Crystal	Space group	Functional	Result
CaYAg4	Cmmm	DFT (r2SCAN)	plasma frequency 4.65 eV; Fermi-surface rms average of vF 6.14 ×10⁵ m/s; resistivity–mean free path product (ρλ) 15.1 ×10⁻¹⁶ Ω m²; plasma frequency along the direction where it is lowest 4.53 eV; plasma frequency along the direction where it is highest 4.80 eV; ρ0λ along the best axis 14.6 ×10⁻¹⁶ Ω m²
Sr2Cu(PO4)2	C2/m	DFT (r2SCAN)	elastic tensor component C46 4.2 GPa
LaRhSi	P4/nmm	DFT (r2SCAN)	minimum rhodium–silicon bond distance d_min 2.42 Å; minimum lanthanum–silicon bond distance d_min 3.11 Å
ZrNiZn2	Cmcm	DFT (r2SCAN)	width of the hyperbolic region 0.00 eV; mean imaginary dielectric constant ε₂ due to interband transitions at wavelengths of 800 to 2500 nm 36
BaPdTe	I41md	r²SCAN+rVV10	cell volume per atom 29.1 A^3/atom
Y2Ti2O7	Cmc21	DFT (r2SCAN)	hole effective mass along [100] 4.2 mₑ; hole eff. mass (b direction) 6.6 mₑ; m*h,∥c 8.3 mₑ
MgIr2Ge	Fm-3m	DFT (r2SCAN)	real part of the dielectric function at 633 nm 2.2; Im(ε) at 633 nm 19
TiNb3Te6	P6322	r²SCAN+rVV10	μ_Ti 0.96 μ_B